First-principles data

compound	space group	system	theory	result
SnGe2C	R3m, #160	at 4 GPa	GGA-PBEsol	density of states within about 0.2 eV of the Fermi energy 0.082 states/eV per atom
BaSnF6	Fm-3m	+1.6% biaxial strain in the (001) plane	PET-MAD-S 1.6 (machine-learned potential)	lowest zone-centre optic mode frequency (negative when imaginary) 34.55 cm^-1
Mg2Zn2S3Se	Pm, #6	-1.6% uniaxial strain along [010]	r²SCAN	strain energy Es 1.296 meV/atom; σ (uniaxial, tension positive) -1.193 GPa
RuIr	P3m1	-	DFT-LDA	density of states within about 0.2 eV of the Fermi energy 0.888 states/eV per atom
ordered Sn0.875Si0.125	R3m, #160	+1.5% biaxial strain in the (11-20) plane	r²SCAN	lowest zone-centre optic mode frequency (negative when imaginary) 31.89 cm^-1
ZnAl4P4S	R3m, #160	on the lattice of ZnGa4P4S	DD-PBE0	calculated band gap 2.4 eV
In4NP2As	R3m, #160	-	HSE	elastic Debye temperature θD 281.4 K
Ca3Cu2O5	Immm, #71	-	r2SCAN+rVV10	calculated band gap 0.0 eV
Ta3Mo4	R3m, #160	-	GGA-PBEsol	lowest zone-centre optic mode frequency (negative when imaginary) 130.7 cm^-1; phonon-limited basal-plane resistivity at room temperature 5.591 μΩ cm; c-axis ρe-ph at room temperature 6.426 μΩ cm; electron-phonon coupling strength λ 0.229; electronic mean free path ℓ at room temperature 16.69 nm
Sc2Zr2BiSb	I4mm, #107	-	PET-OMat-S (machine-learned potential)	polycrystalline shear modulus in the Voigt-Reuss-Hill approximation 30.07 GPa; Young's modulus (Voigt–Reuss–Hill average) 80.07 GPa; elastic constant C11 106.2 GPa; elastic constant C12 69.08 GPa; elastic constant C13 56.09 GPa; elastic constant C33 140.1 GPa
Ta3In	P4/mmm, #123	-	WC	lowest zone-centre optic mode frequency (negative when imaginary) 109.3 cm^-1
MgCdZn3S5	R3m, #160	-	MACE-MPA-0+D3(BJ) (machine-learned potential)	elastic constant C44 15.96 GPa; Poisson's ratio (Voigt–Reuss–Hill average) 0.358; polycrystalline P-wave velocity 5.026 km/s; S-wave velocity of the polycrystalline material 2.361 km/s; elastic Debye temperature θD 286.1 K